Simulation summary

crystal & system & method & remark & ⁶⁷Zn quadrupolar coupling constant C_Q [MHz] \\
\hline
amorphous Ga-Zn oxide (Ga:Zn = 2:1) & Zn atom (bonded to 4 O; 3.01 Å from the defect) at an O vacancy holding one H (charge -1; as H on metal; the missing O was bonded to 3 Ga; nearest metals Ga at 1.5 Å, Ga at 1.7 Å, Ga at 2.1 Å, Zn at 3.6 Å and Ga at 3.6 Å) & LAK on r²SCAN geometries & such values missed their lab check; a learned potential made the glass; metals trap two of the electrons & 17.7 \\